DFT results

PET-OMAD-S (machine-learned potential) gives ordered In0.5Ga0.5P0.25Sb0.75 [P3m1, trigonal] (+0.8% uniaxial strain along [0001]) an atomic volume of 29.4 Å³/atom.